First-principles data

Compound	System	Theory	Remark	Result
bare (001) surface of monoclinic HfO2	Si atom (bonded to N and 3 C; Si-N 1.72 Å, Si-C 1.85 to 1.93 Å) of intact adsorbed SiMe3(NHSiMe3), adsorption density 0.95 nm⁻²	r2SCAN ΔSCF on r2SCAN+rVV10 geometries	its lab check passed, but had no case like this; the surface is metastable, as it has a lower form; at best metastable, as a reacted form is lower; a bond of the surface opens	BE(Si 2p3/2) relative to E_vac of the surface prior to adsorption (single-line experimental calibration) 106.27 eV
Si0.5Ge0.5(100) with every Si–Ge dimer saturated by OH (on Si) and H (on Ge), adjacent dimers in a row oppositely oriented	Si atom (in H2ISi; bonded to 2 H and I, and to Ge of the surface) of reacted SiH2I2 (split into H2ISi (on Ge) and I (on Si)), adsorption density 0.82 nm⁻²	r2SCAN ΔSCF on r2SCAN+rVV10 geometries	its lab check passed, but had no case like this; one random arrangement of the alloy; other products may be lower	BE(Si 2p3/2) relative to E_vac of the surface prior to adsorption (single-line experimental calibration) 105.22 eV; Si 2p3/2 chemical shift referenced to the substrate's own Si 2p3/2 line 1.58 eV; initial-state contribution to the substrate-referenced silicon 2p3/2 binding-energy shift 0.77 eV; screening component of the substrate-referenced silicon 2p3/2 binding-energy shift 0.81 eV
bare (0001) face of beta-Si3N4	surface Si atom (bonded to 3 N, and to N of the adsorbate; 0.3 Å below the adsorbate-free surface's top heavy atom) beside intact adsorbed N2O, adsorption density 0.67 nm⁻²	PBEsol ΔSCF on r2SCAN+rVV10 geometries	its lab check passed, but had no case like this; the surface is metastable, as it has a lower form	BE(Si 2p3/2) relative to E_vac of the surface prior to adsorption (single-line experimental calibration) 107.24 eV; Si 2p3/2 chemical shift referenced to the substrate's own Si 2p3/2 line 0.52 eV
surface of dried amorphous SiO2, with exposed Si atoms under strain and 1.4 free OH per square nanometre	surface Si atom (bonded to 4 O, and to C of the adsorbate; 1.4 Å below the adsorbate-free surface's top heavy atom) beside intact adsorbed (benzene)(1,3-cyclohexadiene)ruthenium, adsorption density 0.69 nm⁻²	HSE06 ΔSCF on r2SCAN+rVV10 geometries	its lab check passed, but had no case like this; one small patch, and a learned potential made the glass; the surface is metastable, as it has a lower form	BE(Si 2p3/2) relative to E_vac of the surface prior to adsorption (single-line experimental calibration) 108.32 eV; Si 2p3/2 chemical shift referenced to the substrate's own Si 2p3/2 line -0.53 eV
Si(111) with a full monolayer of Cl, one bound to each top Si atom	surface Si atom (bonded to 3 Si, and to O of the adsorbate; 2.8 Å below the adsorbate-free surface's top heavy atom) beside reacted H2O2 (split into H2O (with no bond to the surface) and O (on Si)), adsorption density 0.87 nm⁻²	HSE06 ΔSCF on r2SCAN+rVV10 geometries	other products may be lower	BE(Si 2p3/2) relative to E_vac of the surface prior to adsorption (single-line experimental calibration) 105.66 eV; Si 2p3/2 chemical shift referenced to the substrate's own Si 2p3/2 line 0.44 eV
adsorbate-free Cu (100) facet	Si atom (in C6H16NSi; bonded to 2 H and N, and to 4 Cu of the surface) of reacted SiH3(NiPr2) (split into C6H16NSi (on Cu) and H (on Cu)), adsorption density 0.99 nm⁻²	r2SCAN ΔSCF on r2SCAN+rVV10 geometries	its lab check passed, but had no case like this; other products may be lower	Si 2p3/2 binding energy (referenced to the Fermi level, calibrated to one measured line) 100.14 eV